Computed values

Within CCSD(T)//ωB97X-D3(BJ), gaseous AsH2(iPr) (name: isopropylarsine) is found to have an ionization energy without geometry relaxation of 9.29 eV and an AIE of 8.69 eV.

gaseous POF3 (name: phosphoryl fluoride) was studied in CCSD(T)//ωB97X-D3(BJ) (remark: not checked against measurements), where its ionization energy without geometry relaxation equals 13.49 eV, its AIE equals 12.51 eV, its adiabatic electron affinity EA_ad equals -0.01 eV and its VDE (anion) equals 3.15 eV.

Within B2GP-PLYP-D3(BJ)//ωB97X-D3(BJ), gaseous SnMe3 (name: trimethyltin) (remark: not checked against measurements) is found to have an ionization energy without geometry relaxation of 7.17 eV, an AIE of 6.29 eV, a vertical electron affinity of 0.90 eV, an adiabatic electron affinity EA_ad of 1.56 eV and a VDE (anion) of 1.96 eV.

Within PBE0-D3(BJ)//ωB97X-D3(BJ), gaseous GeEt2 (name: diethylgermanium) (remark: not checked against measurements) is found to have an ionization energy without geometry relaxation of 7.86 eV, an AIE of 7.43 eV, a vertical electron affinity of 0.56 eV, an adiabatic electron affinity EA_ad of 0.67 eV and a VDE (anion) of 0.70 eV.

Within B2GP-PLYP-D3(BJ)//ωB97X-D3(BJ), gaseous MoMe (name: methylmolybdenum) (remark: not checked against measurements) is found to have an ionization energy without geometry relaxation of 7.28 eV and an AIE of 7.25 eV.

gaseous Si(NMe2)4 (name: tetrakis(dimethylamino)silane) was studied in PBE0-D3(BJ)//ωB97X-D3(BJ) (remark: not checked against measurements), where its ionization energy without geometry relaxation equals 7.23 eV and its AIE equals 6.97 eV.

Within CCSD(T)//ωB97X-D3(BJ), gaseous VOCl (name: chlorooxovanadium) (remark: not checked against measurements) is found to have an ionization energy without geometry relaxation of 9.20 eV, an AIE of 8.66 eV, a vertical electron affinity of 1.60 eV, an adiabatic electron affinity EA_ad of 1.75 eV and a VDE (anion) of 1.81 eV.

gaseous BBr3(NCMe) (name: (acetonitrile)tribromoboron) was studied in B2GP-PLYP-D3(BJ)//ωB97X-D3(BJ) (remark: not checked against measurements), where its ionization energy without geometry relaxation equals 9.09 eV, its AIE equals 8.79 eV, its vertical electron affinity equals 0.10 eV, its adiabatic electron affinity EA_ad equals 1.41 eV and its VDE (anion) equals 3.04 eV.

Within PBE0-D3(BJ)//ωB97X-D3(BJ), gaseous InMe2(NCO) (name: (isocyanato)dimethylindium) (remark: not checked against measurements) is found to have an ionization energy without geometry relaxation of 9.35 eV, an AIE of 8.84 eV, an adiabatic electron affinity EA_ad of 0.96 eV and a VDE (anion) of 1.88 eV.

gaseous Si(OEt)2 (name: diethoxosilicon) was studied in PBE0-D3(BJ)//ωB97X-D3(BJ) (remark: not checked against measurements), where its ionization energy without geometry relaxation equals 8.86 eV and its AIE equals 8.15 eV.

gaseous VO(OH)2 (name: dihydroxooxovanadium) was studied in B2GP-PLYP-D3(BJ)//ωB97X-D3(BJ) (remark: not checked against measurements), where its ionization energy without geometry relaxation equals 8.39 eV, its AIE equals 8.28 eV, its adiabatic electron affinity EA_ad equals 1.00 eV and its VDE (anion) equals 1.61 eV.

gaseous GeHFCl (name: chlorofluorogermyl radical) was studied in r2SCAN-D4//ωB97X-D3(BJ) (remark: not checked against measurements), where its ionization energy without geometry relaxation equals 9.69 eV, its AIE equals 8.63 eV, its vertical electron affinity equals 1.91 eV, its adiabatic electron affinity EA_ad equals 2.72 eV and its VDE (anion) equals 3.21 eV.

Within ωB97M-V//ωB97X-D3(BJ), gaseous AlCl2(dmae) (name: dichloro(2-dimethylaminoethoxo)aluminium) (remark: not checked against measurements) is found to have an ionization energy without geometry relaxation of 9.96 eV and an AIE of 9.31 eV.

gaseous GaH(NEtMe) (name: (ethylmethylamido)hydridogallium) was studied in ωB97M-V//ωB97X-D3(BJ) (remark: not checked against measurements), where its ionization energy without geometry relaxation equals 7.56 eV, its AIE equals 6.25 eV, its vertical electron affinity equals 0.76 eV, its adiabatic electron affinity EA_ad equals 1.37 eV and its VDE (anion) equals 1.72 eV.

gaseous MoCp2 (name: bis(cyclopentadienyl)molybdenum) was studied in ωB97M-V//ωB97X-D3(BJ), where its ionization energy without geometry relaxation equals 5.93 eV and its AIE equals 5.86 eV.

gaseous SiH3(vinyl) (name: vinylsilane) was studied in r2SCAN-D4//ωB97X-D3(BJ) (remark: not checked against measurements), where its ionization energy without geometry relaxation equals 10.06 eV and its AIE equals 9.54 eV.

gaseous c-Si5H10 (name: cyclopentasilane) was studied in CCSD(T)//ωB97X-D3(BJ), where its ionization energy without geometry relaxation equals 9.44 eV, its AIE equals 8.85 eV and its adiabatic electron affinity EA_ad equals 0.28 eV.

gaseous MoF5(NCO) (name: pentafluoro(isocyanato)molybdenum) was studied in r2SCAN-D4//ωB97X-D3(BJ) (remark: not checked against measurements), where its ionization energy without geometry relaxation equals 12.07 eV, its AIE equals 11.15 eV and its vertical electron affinity equals 3.17 eV.

gaseous GeCl3(OSiH3) (name: trichloro(siloxy)germane) was studied in r2SCAN-D4//ωB97X-D3(BJ) (remark: not checked against measurements), where its ionization energy without geometry relaxation equals 10.71 eV, its vertical electron affinity equals 0.47 eV, its adiabatic electron affinity EA_ad equals 1.94 eV and its VDE (anion) equals 3.58 eV.

gaseous AcOEt (name: ethyl acetate) was studied in PBE0-D3(BJ)//ωB97X-D3(BJ), where its ionization energy without geometry relaxation equals 10.14 eV and its AIE equals 9.72 eV.

Within ωB97M-V//ωB97X-D3(BJ), gaseous toluene is found to have an ionization energy without geometry relaxation of 8.84 eV and an AIE of 8.63 eV.

Within PBE0-D3(BJ)//ωB97X-D3(BJ), gaseous GaH2(NHtBu) (name: (tert-butylamido)dihydridogallium) is found to have an ionization energy without geometry relaxation of 8.49 eV.

Within r2SCAN-D4//ωB97X-D3(BJ), gaseous ZnF (name: zinc monofluoride) (remark: not checked against measurements) is found to have an ionization energy without geometry relaxation of 9.76 eV, an AIE of 9.66 eV, a vertical electron affinity of 1.78 eV, an adiabatic electron affinity EA_ad of 1.88 eV and a VDE (anion) of 2.08 eV.

gaseous InMe2(NEt2) (name: (diethylamido)dimethylindium) was studied in r2SCAN-D4//ωB97X-D3(BJ) (remark: not checked against measurements), where its ionization energy without geometry relaxation equals 7.12 eV, its AIE equals 6.50 eV, its adiabatic electron affinity EA_ad equals 0.47 eV and its VDE (anion) equals 1.10 eV.